First-principles data

| compound | space group | method | average electronic part of the relative permittivity | zero-frequency electronic refractive index (directional average) |
|---|---|---|---|---|
| InAlS3 | #161 | PBEsol | 8.353 | 2.890 |